Calculated properties

LAK on r²SCAN geometries run on InGaZnO4 quenched into the amorphous state at 270 K ps⁻¹, Ga atom (bonded to 4 O; 2.34 Å from the defect) at interstitial H (charge +1; as a hydroxyl; nearest metals Ga at 2.3 Å, Ga at 2.5 Å, In at 3.2 Å, Ga at 3.4 Å and In at 3.5 Å) (remark: such values missed their lab check; a learned potential made the glass; includes a lasting rearrangement of the glass) finished: ⁷¹Ga NMR quadrupolar coupling parameter C_Q = 16.2 MHz